Simulation summary

r2SCAN+rVV10 run on La6Pt2AsSe3 [C2/m] finished: PDOS(EF) of lanthanum 5d orbitals per eV per atom of La = 0.99, PDOS(EF) of lanthanum 4f orbitals per eV per atom of La = 0.093, PDOS(EF) of platinum 5d orbitals per eV per atom of Pt = 0.12, PDOS(EF) of arsenic 4s orbitals per eV per atom of As = 0.003, PDOS(EF) of arsenic 4p orbitals per eV per atom of As = 0.067, PDOS(EF) of selenium 4p orbitals per eV per atom of Se = 0.090
r2SCAN+rVV10 run on BaYCuTe2Se [Cmcm] finished: zz component of the Cu electric-field-gradient tensor in its principal axis system = 0.38 ×10²¹ V/m², ηQ(Cu) = 0.81, magnitude of the Cu quadrupole coupling constant = 2.01 MHz, highest pure quadrupole resonance frequency of copper = 1.11 MHz, zz component of the Te electric-field-gradient tensor in its principal axis system = 11.2 ×10²¹ V/m², ηQ(Te) = 0.15
r²SCAN run on LiAcAsH [P4/nmm] finished: arsenic 4p band centre (filled states only, valence band top at zero) = -1.70 eV, H 1s orbital occupancy per atom = 1.1, hydrogen 1s band centre (filled states only, valence band top at zero) = -3.88 eV
r2SCAN+rVV10 run on EuGd2Te4 [P2/m] finished: shortest Gd–Te bond length = 3.05 Å, shortest Eu–Te bond length = 3.19 Å
r²SCAN run on CsRb2SiF7 [P4/mbm] finished: magnitude of the Rb quadrupole coupling constant = 3.33 MHz, highest pure quadrupole resonance frequency of rubidium = 1.76 MHz, zz component of the Si electric-field-gradient tensor in its principal axis system = -0.43 ×10²¹ V/m², ηQ(Si) = 0.55
r²SCAN run on V5Fe3 [P4/mmm] finished: volume-normalized absorption cross section of a small nanosphere in water (400–700 nm) = 10 μm²/μm³, volume-normalized absorption cross section of a small nanosphere in water (700–1350 nm) = 3.8 μm²/μm³
r2SCAN+rVV10 run on C20H18 [C2] finished: C 2p orbital occupancy per atom = 3.1, carbon 2p band centre (filled states only, valence band top at zero) = -5.22 eV, H 1s orbital occupancy per atom = 0.7, hydrogen 1s band centre (filled states only, valence band top at zero) = -5.76 eV
r²SCAN run on ternary skutterudite Rh2Ge3Se3 [R-3] finished: calculated direct band gap deformation potential ∂Eg,dir/∂ln V = -2.27 eV, bulk modulus under hydrostatic loading = 110 GPa
r²SCAN run on RbKZrF6 [P-31c] finished: avg. Bader charge (Rb) = 0.93 e, avg. Bader charge (K) = 0.91 e, avg. Bader charge (Zr) = 2.86 e, avg. Bader charge (F) = -0.78 e
r²SCAN run on MoSAt [F-43m] finished: r²SCAN bandgap excluding SOC = 0.72 eV
r2SCAN + spin-orbit coupling run on CsRb2AlF6 [R-3m] finished: valence-band spin splitting Δv = 0.00 meV, valence-band linear Rashba/Dresselhaus spin-splitting coefficient = 0.00 eV Å, conduction-band spin splitting = 0.00 meV, linear spin-splitting coefficient of the conduction band = 0.00 eV Å
r²SCAN run on RuIrZnGe [F-43m] finished: CIE L* = 72, redness (a*) = -2, b* coordinate in CIELAB colour space = -3, chroma C* = 3